DFT results

tetragonal CdBeSe2 in P-4m2, no. 115 | rVV10 | volume: 23 Å3/atom